ε-cobalt monosilicide / r2SCAN meta-GGA / shear modulus of elasticity: 133 GPa / modulus of elasticity in tension: 337 GPa
barium gadolinium antimonide (BaGdSb) (No. 139) / r2SCAN meta-GGA / shear modulus of elasticity: 18.1 GPa / modulus of elasticity in tension: 47 GPa